Calculations on the (11-20) face of PbTaSe₂ [P-6m2] (6.8 Å thick film) with GGA-PBE yield a WF of 4.18 eV.

With PBE+D3(BJ), we obtain for a 2D sheet of TiCdCl₆ [C2] (1 ML) a mean NN distance of 2.396 Å, a separation of the outermost nuclei along the surface normal of 2.798 Å and a unit cell dimension a of 6.400 Å.

Calculations on GaAlSc₂N₄ [Cm] with PET-MAD-S 1.6 (machine-learned potential) yield a K0 of 210 GPa.

With GGA-PBE, we obtain for C substituting for N in InN [F-43m] (1 in 16) a substitution energy E_sub of 2.82 eV.

Calculations on Mg₃SbAs [Cmme] with PET-OMat-S (machine-learned potential) yield an isotropic shear modulus μ (Hill approximation) of 22.98 GPa, an E_Hill of 58.49 GPa, a highest Γ-point phonon frequency of the simulation cell of 317.7 cm-1, a VRH Poisson's ratio of 0.272, an aggregate compressional wave velocity VP of 4.673 km s⁻¹ and an aggregate shear-wave velocity VS of 2.614 km s⁻¹.

With r²SCAN, we obtain for the (010) face of Al₃Cu₂Ir [Cmmm] (6.3 Å thick film) a WF of 4.78 eV.

With PBE+D3(BJ), we obtain for a 2D sheet of AgSO₃F [C2/m] (1 ML) a cleaving energy of 0.29 J/m².

With r2SCAN+D3(BJ), we obtain for neutral B_As (site 4 of 5) in Ga₃B₂As₅ [Cm] (30-atom supercell, referenced to the pure elements) (remark: doubtful: it includes the strain energy of another functional's geometry) a ΔEf of 3.53 eV.

Calculations on a 2D sheet of 2H-WTe₂ (1 ML) with rVV10 yield a directional harmonic mean hole mass ⟨1/mh*⟩⁻¹ of 0.420 m₀.

Calculations on a slab cut parallel to the (110) plane of NiPtCoMn (roughly 8 angstroms thick, using the ordered phase's crystallographic axes, outermost manganese atoms replaced by iron) with GGA-PBEsol yield a net magnetization of 1.48 Bohr magnetons per atom.

Calculations on the (001) face of MoWC [P2₁/c] (12.1 Å thick film) with GGA-PBEsol yield a surface energy σ of 3.48 J/m².

Calculations on Zr substituting for Ti (site 2 of 2) in Ti2HfCN2 [Imm2] (1 in 10) with GGA-PBEsol yield a density of states within about 0.4 eV of the Fermi energy of 0.331 states/eV per atom.

With LDA, we obtain for the (001) face of Bi₂Sn₂Ni₃ [C2/m] (5.2 Å thick film) a WF of 4.32 eV.

With MACE-MPA-0 (machine-learned potential), we obtain for neutral v_Mg in PbMgC₂N₄ [C2/m] (32-atom supercell, referenced to the pure elements) a ΔEf of 4.39 eV.

Calculations on the (110) face of BC8 Si (hydrogen-terminated film, 9.4 Å thick) with GGA-PBEsol yield an electron affinity (EA) of 4.01 eV.

Calculations on Bi_Sn in SnNa₃ [I4/mmm] (1 of 8 replaced) with GGA-PBEsol yield a density of states within about 0.4 eV of the Fermi energy of 0.398 states/eV per atom.

Calculations on neutral v_P (site 2 of 5) in Ga₆P₅As [P3m1] (36-atom supercell, referenced to the pure elements) with MACE-MPA-0+D3(BJ) (machine-learned potential) yield a ΔEf of 2.69 eV.

Calculations on Zn₄MgTe₅ [R3m] with WC yield a directional harmonic mean hole mass ⟨1/mh*⟩⁻¹ of 0.226 m₀.

With r2SCAN+rVV10, we obtain for a 2D sheet of Mo₂S₃Se [P2₁/m] (3-layer slab) a CBM effective mass of 0.58 m₀.

With GGA-PBEsol, we obtain for neutral v_Ni in FeNi [R-3m] (32-atom host supercell) a mean radial shift ⟨Δr⟩ of the defect's first neighbours (negative if inward) of -0.024 Å and a maximum displacement of a host atom from its unrelaxed position of 0.038 Å.

Calculations on ZnCdBe₂TeSe₃ [Cm] with GGA-PBEsol yield a volumetric mass density of 5.290 g/cm3, a mean NN distance of 2.328 Å, a unit cell dimension a of 13.13 Å, a b-axis lattice constant of 3.936 Å, a lattice constant c of 6.891 Å and a β angle of the conventional unit cell of 99.10 degrees.

Calculations on Sn substituting for Ga in a sheet of GaS (1 in 18) with GGA-PBE yield a unit cell dimension a of 3.678 Å, a separation of the outermost nuclei along the surface normal of 4.885 Å, an average nearest-neighbor distance at the 4-coordinate dopant site of 2.636 Å and a relative change in area per atom of 1.796 %.

With r²SCAN, we obtain for neutral Pd_Pt (site 2 of 2) in Pt₃PdS₄ [Fmmm] (24-atom host supercell) a mean radial shift ⟨Δr⟩ of the defect's first neighbours (negative if inward) of 0.010 Å and a maximum displacement of a host atom from its unrelaxed position of 0.011 Å.

With PBE+D3(BJ), we obtain for ZrSSe [P3m1] a calculated min. direct gap of 1.204 eV.

With GGA-PBEsol, we obtain for the (100) face of Hg₅STe₄ [Imm2] (4.5 Å thick film) an electron affinity (EA) of 3.81 eV.

Calculations on neutral Fᵢ in phenacite-type Ge₃N₄ (28-atom host supercell) with r2SCAN+D3(BJ) yield a total spin moment per cell of 1 Bohr magnetons and a maximum spin magnetic moment on a single atom of 0.259 Bohr magnetons.

Calculations on MoAs₂ [I4/mmm] with RPBE yield a density of states within about 0.2 eV of the Fermi energy of 0.672 states/eV per atom and an avg. Fermi velocity vF of 5.607 10⁵ m/s.

Calculations on the (11-20) face of WTaN₂ [P-6m2] (4.4 Å thick film) with GGA-PBEsol yield a density of states within about 0.2 eV of the Fermi energy of 0.844 states/eV per atom.

Calculations on a neutral S vacancy (site 3 of 3) in PdTa2S3Se3 [Cm] (27-atom cell, from the pure elements) with PET-OMat-S (machine-learned potential) (remark: doubtful: it includes the strain energy of another functional's geometry) yield a ΔEf of 2.16 eV.

Calculations on a 2D sheet of NiO₈Cl₂ [R-3] (1 ML) with rev-vdW-DF2 yield a cleaving energy of 0.14 J/m².

With GGA-PBE, we obtain for neutral v_Sc in ScFeO₃ [R32] (40-atom supercell, referenced to the pure elements) (remark: doubtful: it includes the strain energy of another functional's geometry) a ΔEf of 8.42 eV.

With GGA-PBE, we obtain for neutral Ge_Mn in Fe₂MnGe [R-3m] (32-atom host supercell) (remark: doubtful) a density of states within about 0.4 eV of the Fermi energy of 0.739 states/eV per atom, a degree of spin polarisation around EF of 13.55 %, a total spin moment per cell of 5.054 Bohr magnetons and a maximum spin magnetic moment on a single atom of 2.623 Bohr magnetons.